Simulation summary

When an O atom (bonded to 1 Ga and 3 Zn; 3.05 Å from the defect) at an O vacancy holding two H (charge +2; as one H on metal and a hydroxyl; the missing O was bonded to 1 In, 1 Ga and 1 Zn; nearest metals Zn at 1.9 Å, In at 2.1 Å, Ga at 2.7 Å, Zn at 3.4 Å and Zn at 3.4 Å) in low-density non-crystalline InGaZnO₄ (mass density 5.53 g/cm³) is calculated with LAK on r2SCAN geometries (remark: such values missed their lab check; a learned potential made the glass), the ¹⁷O C_Q is -2.44 MHz.